Simulation summary

crystal	symmetry	method	remark	E_form [eV per atom]
Pd2Si5GeP4	P1	r²SCAN	-	-0.26
V2Fe3Si	P63/mmc	vdW-DF2	doubtful: it includes the strain energy of another functional's geometry	-0.15
BiMnSe₂Br	Pnma	PBEsol	not the ground state	-0.50
BiNi₂SbAs₂	P2₁	r²SCAN	-	-0.14
AlFe₃Nb₂	P6₃/mmc	MS1	doubtful: it includes the strain energy of another functional's geometry	-0.27
Mg2CdHgSe4	Cm	HSE06	-	-0.97
SnPd₄Ag	F4̄3m	PBEsol	-	-0.07
Sn₂Ir₂Ba	I4/mmm	TM	doubtful: it includes the strain energy of another functional's geometry	-0.42
LaPt2PdSi2	P-3m1	PBEsol	-	-1.00
BiSb₃O₂S₄	Cm	r²SCAN	-	-0.68
Mo₃BaTe₃	P6₃/m	r2SCAN-L	-	-0.70
In₃Hg₂Li₃Se₃S₅	P1	SevenNet-0 (machine-learned potential)	-	-0.72
Te2SeSO8	Cm	MACE-MPA-0 (machine-learned potential)	-	-1.15
Ru₄VSc₃	P4/mmm	GAM	doubtful: it includes the strain energy of another functional's geometry	-0.37
Ag₃Au	Cmcm	rMS-RPBEl	doubtful: it includes the strain energy of another functional's geometry	-0.03
Pb₃S₂Se	Immm	r2SCAN+SOC	doubtful: it includes the strain energy of another functional's geometry	-0.56